We ran PBEsol on W3MoSi8 (C2/m, monoclinic) ((010) biaxial strain, ε = -3%) and found that its first-shell Si bond distance (max.) is 2.619 Å and its strain along the (010) plane normal is 1.040 %.

We ran PBEsol on Si4CGe3 (Amm2, orthorhombic) and found that its first-shell Si bond distance (max.) is 2.310 Å.